* clean (110) surface of copper, HfCl4 adsorbed on a full inhibitor layer of butanethiol (bound by BuSH → C4H9S* + ½ H2; 5.6 per nm²), less one molecule per cell,, 1.08 nm² surface unit cell, gas-phase pressure of 10 Pa: transition-state theory on rev-vdW-DF2//r²SCAN+rVV10 (remark: not checked against measurements; with estimated vibrations) log10(θ) at adsorption-desorption equilibrium for the intact molecule, 250 °C, reactions ignored -9.5
* a-HfO2 (6.7 OH/nm²), trichloro(cyclopentadienyl)hafnium adsorbed on a full inhibitor layer of acetylacetone (enol) (bound by Hacac + OH* → C5H7O2* + H2O; 3.3 per nm²), less one molecule per cell,, 1.19 nm² surface unit cell, gas-phase pressure of 10 Pa: transition-state theory on rev-vdW-DF2//r²SCAN+rVV10 (remark: not checked against measurements; one patch of a glass that a learned potential made; with estimated vibrations) log10(θ) at adsorption-desorption equilibrium for the intact molecule, 250 °C, reactions ignored -10.6
* SiO2(101) (α-cristobalite, NH2 coverage 4.9 nm⁻²), (cyclopentadienyl)tris(dimethylamido)hafnium adsorbed, 1.63 nm² surface unit cell, gas-phase pressure of 10 Pa: transition-state theory on rev-vdW-DF2//r²SCAN+rVV10 (remark: not checked against measurements; the slab has a lower form; the surface is metastable, as it has a lower form) log10(θ) at adsorption-desorption equilibrium for the intact molecule, 250 °C, reactions ignored -8.5
* clean (100)-oriented TiN surface, Co(CO)3(NO) adsorbed on a full inhibitor layer of aniline (bound by aniline → C6H6N* + ½ H2; 4.5 per nm²), less one molecule per cell,, 1.78 nm² surface unit cell, gas-phase pressure of 10 Pa: transition-state theory on rev-vdW-DF2//r²SCAN+rVV10 (remark: not checked against measurements; it binds more strongly between the inhibitors; rates may be too high at low temperature; with estimated vibrations) log10(θ) at adsorption-desorption equilibrium for the intact molecule, 250 °C, reactions ignored -10.2
* bare Ru(0001), tris(dimethylamino)silane adsorbed on a full inhibitor layer of butanethiol (bound by BuSH → C4H9S* + ½ H2; 5.7 per nm²), less one molecule per cell,, 1.57 nm² cell, gas at 10 Pa: transition-state theory on optB88-vdW//r²SCAN+rVV10 (remark: not checked against measurements; with estimated vibrations) log10(θ) at adsorption-desorption equilibrium for the intact molecule, 250 °C, reactions ignored -7.3
* clean (110) surface of tungsten, MoCl5 adsorbed on a full inhibitor layer of benzoic acid (bound by PhCOOH → C7H5O2* + ½ H2; 2.0 per nm²), less one molecule per cell,, 1.48 nm² surface unit cell, gas-phase pressure of 10 Pa: transition-state theory on optB88-vdW//r²SCAN+rVV10 (remark: not checked against measurements; with estimated vibrations) log10(θ) at adsorption-desorption equilibrium for the intact molecule, 400 °C, reactions ignored 0.0